formula  symmetry  system  theory  remark  result
ordered Hg0.5Zn0.5Se0.5Te0.5  R3m, #160  -1.2% isotropic strain within the (0001) plane  PET-OMAD-S+D3(BJ) (machine-learned potential)  without LO-TO splitting  maximum zone-center phonon frequency (no LO-TO splitting) 222 cm^-1
spinel cadmium gallate  Fd-3m, #227  +1% (001) biaxial strain, out-of-plane dimension fixed  DFT (PBEsol)  without LO-TO splitting  maximum zone-center phonon frequency (no LO-TO splitting) 677 cm^-1
RhO2  P42/mnm  +2.25% uniaxial strain along [110]  r2SCAN meta-GGA  -  DOS within ~0.2 eV of EF 0.612 states/eV per atom
monoclinic sodium azide  -  at 3 GPa  DFT (PBEsol)  -  electron band mass 1.05 mₑ
RbScCo2F10  Pmma, #51  -  r2SCAN meta-GGA  -  magnetic moment 0.00 μ_B/atom
ordered Ga0.5Al0.5Sb  F-43m, #216  -  optB88-vdW  doubtful: it includes the strain energy of another functional's geometry  relative energy E_rel (reference: P-4m2 ordering) -1.141 meV atom⁻¹
CuCd3Zn4O8  Cm, #8  -  DFT (PBEsol)  -  magnetic moment 0.06 μ_B/atom
MgCdSn2O6  R3  +4.5% uniaxial strain along [0001], other dimensions held  DFT (PBEsol)  -  mh* (harmonic average over directions) 2.209 mₑ; strain energy per atom 13.03 meV atom⁻¹; uniaxial stress (tension positive) 7.855 GPa